Pd5CuZn6 [Cmmm] by r2SCAN meta-GGA → ε1 at 633 nm -8.8, imaginary dielectric function ε2(633 nm) 8.5
ZrRhGe [P-62m] by r2SCAN meta-GGA → ε1 at 633 nm 13, imaginary dielectric function ε2(633 nm) 19
Cu3Ni4NbO12 [Im-3] by r²SCAN+U → ε1 at 633 nm 2.4, imaginary dielectric function ε2(633 nm) 4.0
NbNi9Sn2 [P4/mmm] by r2SCAN meta-GGA → ε1 at 633 nm -7.2, imaginary dielectric function ε2(633 nm) 26
Ba4ONF2 [P2/m] by r2SCAN meta-GGA → ε1 at 633 nm 1.7, imaginary dielectric function ε2(633 nm) 0.64
HfPtGa [P-62c] by r2SCAN meta-GGA → ε1 at 633 nm 14, imaginary dielectric function ε2(633 nm) 25
HfV4In [F-43m] by r2SCAN meta-GGA → ε1 at 633 nm -2.5, imaginary dielectric function ε2(633 nm) 26
CrFe7 [I4/mmm] by r2SCAN meta-GGA → ε1 at 633 nm -3.5, imaginary dielectric function ε2(633 nm) 29
La4As3F [Cmmm] by r²SCAN+rVV10 → ε1 at 633 nm 7.1, imaginary dielectric function ε2(633 nm) 3.7
ZrTaCr4 [F-43m] by r2SCAN meta-GGA → ε1 at 633 nm 3.7, imaginary dielectric function ε2(633 nm) 48
InGa [Pmmn] by r2SCAN meta-GGA → ε1 at 633 nm -46, imaginary dielectric function ε2(633 nm) 17
LaCoNiP2 [I-4m2] by r2SCAN meta-GGA → ε1 at 633 nm -0.66, imaginary dielectric function ε2(633 nm) 14
Sc2ZrZn5 [Amm2] by r2SCAN meta-GGA → ε1 at 633 nm -2.9, imaginary dielectric function ε2(633 nm) 18
Th5GeSe4 [Immm] by r²SCAN+rVV10 → ε1 at 633 nm -4.5, imaginary dielectric function ε2(633 nm) 6.0
LaPd4CuSb2 [R-3m] by r2SCAN meta-GGA → ε1 at 633 nm -3.1, imaginary dielectric function ε2(633 nm) 13
Hf2Pt9Ge [P4/mmm] by r2SCAN meta-GGA → ε1 at 633 nm 17, imaginary dielectric function ε2(633 nm) 34